Computed values

crystal & functional & remark & result \\
\hline
boundary diffusion of Ta in hcp Ru along the (10-11)[1-210] symmetric tilt boundary & RPBE & the same calculation in r2SCAN missed its lab check & [1-210] diffusion activation energy, migration plus any defect formation 3.63 eV; [10-1-2] diffusion activation energy, migration plus any defect formation 4.27 eV; change in diffusion activation energy from bulk to boundary (direction of lowest activation energy) -1.12 eV; segregation-corrected activation energy difference, Qgb + E_seg − Q_bulk (easiest direction) -1.47 eV \\
manganese volume diffusion in crystalline fcc copper & RPBE & the same calculation in r2SCAN missed its lab check & Ea (diffusion, incl. any defect formation) 1.65 eV \\
Al self-diffusion in bulk fcc Al & RPBE & the same calculation in r2SCAN missed its lab check & Ea (diffusion, incl. any defect formation) 1.24 eV \\
H diffusion along the Σ11 [1-10] symmetric tilt boundary with a (113) boundary plane in fcc Rh & r²SCAN & this method missed its lab check & [1-10] diffusion activation energy, migration plus any defect formation 0.26 eV; [33-2] diffusion activation energy, migration plus any defect formation 0.41 eV; change in diffusion activation energy from bulk to boundary (direction of lowest activation energy) -0.12 eV; segregation-corrected activation energy difference, Qgb + E_seg − Q_bulk (easiest direction) -0.29 eV \\
Ti lattice diffusion in bcc Mo & r²SCAN & this method missed its lab check & Ea (diffusion, incl. any defect formation) 4.56 eV \\
Ge solute diffusion along the fcc-Au Σ7 (321)/[-111] symmetric tilt GB & RPBE & the same calculation in r2SCAN missed its lab check & [-111] diffusion activation energy, migration plus any defect formation 0.58 eV; [1-45] diffusion activation energy, migration plus any defect formation 0.58 eV \\